First-principles data

When sc arsenic is calculated with PBEsol+D3 (remark: doubtful), the mean carrier speed at the Fermi energy is 15.90 10⁵ m/s.
When delafossite PdCoO2 (R-3m) is calculated with PBE, the mean carrier speed at the Fermi energy is 4.952 10⁵ m/s.
We ran PBE on CoCuAl2 (R3m) (remark: doubtful) and found that its mean carrier speed at the Fermi energy is 3.204 10⁵ m/s and its maximum atom-resolved spin moment is 1.030 Bohr magnetons.
When CoRuAl (F-43m) is calculated with LAK, the mean carrier speed at the Fermi energy is 4.708 10⁵ m/s and the maximum atom-resolved spin moment is 2.178 Bohr magnetons.
We ran PBEsol on Cu3Au-type PdCu3 (remark: doubtful) and found that its mean carrier speed at the Fermi energy is 6.187 10⁵ m/s.
When CuGaO2 (copper(I) gallium oxide) (P3m1) (at the lattice parameters of CuAlO2) is calculated with PW91, the mean carrier speed at the Fermi energy is 1.089 10⁵ m/s.
When Al2Cu (P4/mmm) is calculated with r2SCAN (remark: doubtful), the mean carrier speed at the Fermi energy is 10.87 10⁵ m/s.
We ran r2SCAN on WAl (Cmmm) (remark: doubtful) and found that its mean carrier speed at the Fermi energy is 7.365 10⁵ m/s.
We ran PBEsol on AgAu3 (Pm-3m) (at the lattice parameters of CuAu3) and found that its mean carrier speed at the Fermi energy is 10.10 10⁵ m/s, its G_VRH is 46.04 GPa, its polycrystalline Young's modulus (Hill) is 129.8 GPa, its stiffness matrix element C11 is 272.1 GPa, its stiffness matrix element C12 is 222.8 GPa and its stiffness matrix element C44 is 69.83 GPa.
We ran PW91 on PtCoOSe (R3m) (+2.25% uniaxial strain along [1-100], other dimensions held) and found that its mean carrier speed at the Fermi energy is 2.807 10⁵ m/s, its total energy per atom referenced to zero strain is 3.542 meV per atom and its σ_uniaxial (tensile > 0) is 3.359 GPa.
We ran rVV10 on In2NP (P-6m2) and found that its mean carrier speed at the Fermi energy is 2.243 10⁵ m/s.
When hcp iridium (P63/mmc) (biaxial ε_∥ = -1.5%, (11-20) plane) is calculated with PBEsol (remark: doubtful), the mean carrier speed at the Fermi energy is 5.148 10⁵ m/s.
We ran LDA on TiS2 (P-3m1) (+2.4% uniaxial strain along [1-100], other dimensions held) and found that its mean carrier speed at the Fermi energy is 3.584 10⁵ m/s, its total energy per atom referenced to zero strain is 4.966 meV per atom and its σ_uniaxial (tensile > 0) is 3.783 GPa.
When layered lithium nickelate (R-3m) (biaxial ε_∥ = -1.5%, (0001) plane) is calculated with PBEsol, the mean carrier speed at the Fermi energy is 1.665 10⁵ m/s, the spin polarization near the Fermi level is 99.93 % and the maximum atom-resolved spin moment is 0.746 Bohr magnetons.
We ran PBEsol on InBi (indium monobismuthide) (R-3m) (remark: doubtful) and found that its mean carrier speed at the Fermi energy is 11.64 10⁵ m/s.
When TiN (titanium mononitride) (P63/mmc) (at the lattice parameters of ZrN) is calculated with r2SCAN (remark: doubtful), the mean carrier speed at the Fermi energy is 2.815 10⁵ m/s.